First-principles data

MgTiAu4 [P4/mmm, No. 123] was studied in DFT (r2SCAN), where its titanium 3d occupation number per atom equals 2.9, its centroid of the occupied Ti 3d PDOS (E_F = 0) equals -2.20 eV, its gold 5d occupation number per atom equals 9.7 and its centroid of the occupied Au 5d PDOS (E_F = 0) equals -4.84 eV.

Within DFT (r2SCAN), La3TcO7 [Cmcm, No. 63] is found to have a lanthanum 5d occupation number per atom of 1.1, a La 5d-band center vs. VBM (occupied states) of -3.52 eV, a lanthanum 4f occupation number per atom of 0.2, a La 4f-band center vs. VBM (occupied states) of -2.50 eV, a technetium 4d occupation number per atom of 4.5 and a Tc 4d-band center vs. VBM (occupied states) of -4.24 eV.